First-principles data

Formula & Space group & Theory & Result \\
\hline
jacutingaite (HgPt$_{2}$Se$_{3}$) & - & r2SCAN meta-GGA & wavelength (dip in reflectance) 710 nm; reflectance (dip in reflectance) 44 % \\
Mg$_{3}$Ni$_{2}$Si$_{4}$ & No. 12 & r2SCAN meta-GGA & shear modulus 35.2 GPa; Young's modulus 94.2 GPa; Poisson ratio 0.34; density 3.62 g/cm³; hydrostatic bulk modulus 94.9 GPa; universal anisotropy index 0.58 \\
CaBi2O4 & C2/m & HSE06 hybrid DFT & theoretical least direct gap 3.16 eV; theoretical band gap with spin-orbit coupling 2.85 eV; theoretical least direct gap with spin-orbit coupling 3.09 eV \\
Li$_{4}$ZrS$_{4}$ & No. 12 & r2SCAN + SOC & valence spin splitting 0.00 meV; valence spin splitting coefficient α 0.00 eV Å; conduction spin splitting 0.00 meV; conduction spin splitting coefficient α 0.00 eV Å \\